DFT results

## alpha-CsSO$_{2}$F
DFT (r2SCAN) results
electrons per atom (filled shells, Cs 5p): 6.0
band centre from the valence band top (filled shells, Cs 5p): -6.00 eV
electrons per atom (filled shells, S 3p): 2.1
band centre from the valence band top (filled shells, S 3p): -4.95 eV
electrons per atom (filled shells, O 2p): 4.9
band centre from the valence band top (filled shells, O 2p): -2.83 eV